crystal, space group, functional, result
CsLaO2, P63/mmc, r2SCAN, electron occupation of the 2p subshell per oxygen atom 4.9; DOS-weighted average of E − E_VBM over occupied O 2p states -0.85 eV
InNi₂S₃, No. 164, r2SCAN, electron occupation of the 3d subshell per nickel atom 8.6; band center ε_3d − EF of occupied Ni states -2.76 eV; electron occupation of the 5s subshell per indium atom 1.4; band center ε_5s − EF of occupied In states -5.10 eV; electron occupation of the 5p subshell per indium atom 1.5; electron occupation of the 3p subshell per sulfur atom 4.6
In2O3, Pbcn, r2SCAN, electron occupation of the 5s subshell per indium atom 0.6; DOS-weighted average of E − E_VBM over occupied In 5s states -4.44 eV; electron occupation of the 5p subshell per indium atom 0.7; DOS-weighted average of E − E_VBM over occupied In 5p states -2.73 eV; electron occupation of the 2p subshell per oxygen atom 4.9; DOS-weighted average of E − E_VBM over occupied O 2p states -1.80 eV
KHIF, No. 8, r2SCAN+rVV10, electron occupation of the 3p subshell per potassium atom 6.0; DOS-weighted average of E − E_VBM over occupied K 3p states -12.31 eV; electron occupation of the 1s subshell per hydrogen atom 0.4; DOS-weighted average of E − E_VBM over occupied H 1s states -7.40 eV; electron occupation of the 5p subshell per iodine atom 5.6; DOS-weighted average of E − E_VBM over occupied I 5p states -0.61 eV
lead fluoride sulfate, No. 15, r2SCAN, electron occupation of the 6s subshell per lead atom 1.9; DOS-weighted average of E − E_VBM over occupied Pb 6s states -5.24 eV; electron occupation of the 6p subshell per lead atom 0.7; DOS-weighted average of E − E_VBM over occupied Pb 6p states -4.35 eV; electron occupation of the 3p subshell per sulfur atom 1.2; DOS-weighted average of E − E_VBM over occupied S 3p states -6.55 eV
Zr2Rh2Zn, Immm, r2SCAN, electron occupation of the 4d subshell per zirconium atom 3.0; band center ε_4d − EF of occupied Zr states -2.44 eV; electron occupation of the 4d subshell per rhodium atom 8.4; band center ε_4d − EF of occupied Rh states -2.99 eV; electron occupation of the 3d subshell per zinc atom 9.9; band center ε_3d − EF of occupied Zn states -7.32 eV
WNb₅, No. 65, r2SCAN, electron occupation of the 4d subshell per niobium atom 4.2; band center ε_4d − EF of occupied Nb states -1.74 eV; electron occupation of the 5d subshell per tungsten atom 4.9; band center ε_5d − EF of occupied W states -1.92 eV
EuIrAgH6, F-43m, r2SCAN, electron occupation of the 5d subshell per europium atom 1.6; DOS-weighted average of E − E_VBM over occupied Eu 5d states -5.31 eV; electron occupation of the 4f subshell per europium atom 6.9; DOS-weighted average of E − E_VBM over occupied Eu 4f states -0.06 eV; electron occupation of the 5d subshell per iridium atom 8.0; DOS-weighted average of E − E_VBM over occupied Ir 5d states -4.76 eV
ZnY₃Si₂, No. 62, r2SCAN, electron occupation of the 4d subshell per yttrium atom 2.1; band center ε_4d − EF of occupied Y states -1.94 eV; electron occupation of the 3d subshell per zinc atom 9.9; band center ε_3d − EF of occupied Zn states -7.72 eV; electron occupation of the 3p subshell per silicon atom 3.4; band center ε_3p − EF of occupied Si states -2.33 eV
ordered Zr₀.₅Ti₁.₅CSb, No. 156, r2SCAN, electron occupation of the 4d subshell per zirconium atom 3.1; electron occupation of the 3d subshell per titanium atom 2.9; band center ε_3d − EF of occupied Ti states -2.52 eV; electron occupation of the 2p subshell per carbon atom 3.4; band center ε_2p − EF of occupied C states -3.51 eV; electron occupation of the 5s subshell per antimony atom 1.6
HgNi2TeO6, R3, r2SCAN+U, electron occupation of the 5p subshell per tellurium atom 1.3; DOS-weighted average of E − E_VBM over occupied Te 5p states -5.72 eV; electron occupation of the 2p subshell per oxygen atom 5.1; DOS-weighted average of E − E_VBM over occupied O 2p states -3.10 eV
BaBiBSe4, P21/m, r2SCAN+rVV10, electron occupation of the 4p subshell per selenium atom 4.6; DOS-weighted average of E − E_VBM over occupied Se 4p states -2.29 eV
C₆H₁₄N₂O₉, No. 15, r2SCAN+rVV10, electron occupation of the 2p subshell per carbon atom 2.2; DOS-weighted average of E − E_VBM over occupied C 2p states -5.58 eV; electron occupation of the 1s subshell per hydrogen atom 0.5; DOS-weighted average of E − E_VBM over occupied H 1s states -6.31 eV; electron occupation of the 2p subshell per oxygen atom 4.7; DOS-weighted average of E − E_VBM over occupied O 2p states -3.42 eV
La2Y4Ge3O2, I4/mmm, r2SCAN, electron occupation of the 5d subshell per lanthanum atom 1.9; band center ε_5d − EF of occupied La states -1.92 eV; electron occupation of the 4f subshell per lanthanum atom 0.1; band center ε_4f − EF of occupied La states -1.61 eV; electron occupation of the 4d subshell per yttrium atom 1.8; band center ε_4d − EF of occupied Y states -3.11 eV
Pd₂PuLaAs₂O₂, No. 99, r2SCAN, electron occupation of the 4p subshell per arsenic atom 3.5; band center ε_4p − EF of occupied As states -3.63 eV; electron occupation of the 2p subshell per oxygen atom 4.7; band center ε_2p − EF of occupied O states -4.20 eV
Pu₂LaN₄, No. 36, r2SCAN, electron occupation of the 5d subshell per lanthanum atom 1.4; DOS-weighted average of E − E_VBM over occupied La 5d states -2.74 eV; electron occupation of the 4f subshell per lanthanum atom 0.2; DOS-weighted average of E − E_VBM over occupied La 4f states -2.18 eV; electron occupation of the 6d subshell per plutonium atom 1.6; DOS-weighted average of E − E_VBM over occupied Pu 6d states -3.05 eV
AuCuPd₂Sc₄, No. 166, r2SCAN, electron occupation of the 3d subshell per scandium atom 1.8; band center ε_3d − EF of occupied Sc states -2.25 eV; electron occupation of the 4d subshell per palladium atom 9.3; band center ε_4d − EF of occupied Pd states -3.62 eV; electron occupation of the 3d subshell per copper atom 9.7; band center ε_3d − EF of occupied Cu states -3.29 eV
Mn2(SO4)3, P21/c, r2SCAN+U, electron occupation of the 3d subshell per manganese atom 4.9; DOS-weighted average of E − E_VBM over occupied Mn 3d states -3.67 eV; electron occupation of the 3p subshell per sulfur atom 1.2; DOS-weighted average of E − E_VBM over occupied S 3p states -6.83 eV; electron occupation of the 2p subshell per oxygen atom 4.9; DOS-weighted average of E − E_VBM over occupied O 2p states -3.60 eV
Cu₂Zn₃As₄O₁₆, No. 1, r2SCAN, electron occupation of the 4p subshell per arsenic atom 1.2; DOS-weighted average of E − E_VBM over occupied As 4p states -4.82 eV; electron occupation of the 2p subshell per oxygen atom 5.0; DOS-weighted average of E − E_VBM over occupied O 2p states -2.76 eV
Ti₂Ba₂O₅, No. 74, r2SCAN+U, electron occupation of the 5p subshell per barium atom 5.9; band center ε_5p − EF of occupied Ba states -13.35 eV; electron occupation of the 3d subshell per titanium atom 2.2; band center ε_3d − EF of occupied Ti states -4.17 eV; electron occupation of the 2p subshell per oxygen atom 5.1; band center ε_2p − EF of occupied O states -4.88 eV
Sc₂Y₂La, No. 127, r2SCAN, electron occupation of the 3d subshell per scandium atom 1.6; band center ε_3d − EF of occupied Sc states -0.80 eV
Ni2W(CN)8, I4/mcm, r2SCAN, electron occupation of the 3d subshell per nickel atom 8.4; DOS-weighted average of E − E_VBM over occupied Ni 3d states -2.14 eV; electron occupation of the 5d subshell per tungsten atom 4.7; DOS-weighted average of E − E_VBM over occupied W 5d states -4.64 eV; electron occupation of the 2p subshell per carbon atom 2.4; DOS-weighted average of E − E_VBM over occupied C 2p states -4.88 eV
Ba3Sr2Pt, Immm, r2SCAN, electron occupation of the 5p subshell per barium atom 6.0; band center ε_5p − EF of occupied Ba states -14.32 eV; electron occupation of the 5d subshell per platinum atom 9.5; band center ε_5d − EF of occupied Pt states -3.04 eV
SnGa₆In₅, No. 12, r2SCAN, electron occupation of the 4p subshell per gallium atom 1.8; band center ε_4p − EF of occupied Ga states -3.71 eV; electron occupation of the 5s subshell per tin atom 1.5; band center ε_5s − EF of occupied Sn states -6.49 eV; electron occupation of the 5p subshell per tin atom 2.2; band center ε_5p − EF of occupied Sn states -3.54 eV